{"formula": "Y3Au2Zn", "case": "slab model of the (110) surface, thickness t ≈ 13 Å", "xc": "DFT-HSE06", "electronic density of states near the Fermi level (within about 0.2 eV) [states/eV per atom]": 0.567}